First-principles data

compound & symmetry & functional & result \\
\hline
rubidium lithium chromium iodide Rb$_2$LiCrI$_6$ & C2/m, monoclinic & DFT-HSE06 & calculated E$_{g}$^dir 2.12 eV; calculated band gap including spin-orbit coupling 1.88 eV \\
Li2GeF6 & P321 & DFT-r2SCAN & Ge–F nearest-neighbor distance 1.80 Å; Li–F nearest-neighbor distance 1.94 Å \\